Simulation summary

With LDA on r2SCAN+rVV10 geometries, we obtain for a free-standing (001) slab of polar orthorhombic (Pca21) ZrO2 with 6 cation layers (polar axis [001], 1×2 slab with 2 OH⁻ added to the positively poled face and 2 H⁺ to the negatively poled face, 2 Zr replaced by Lu and 1 O removed per 53 Å² cell, Lu in the outermost cation layer of the positively poled face) (remark: the same calculation in r2SCAN+rVV10 missed its lab check; the doped film is only metastable with the dopants in the middle; includes a rearrangement of a face with the dopants in the middle) an energy change on moving Lu from the film's middle to the site, negative if favorable of 0.045 eV per Lu. Calculations on an m-Hf0.5Zr0.5O2 (-111) slab in vacuum (P21/c, 6 cation layers) (Hf/Zr alternating planes, non-passivated, 2 Lu_Hf and 1 V_O in each 44 Å² cell, dopants placed in the second cation layer) with r2SCAN on r2SCAN+rVV10 geometries (remark: the same calculation in r2SCAN+rVV10 missed its lab check; includes a move of the O vacancy to the surface) yield an energy change on moving Lu from the film's middle to the site, negative if favorable of -0.495 eV per Lu.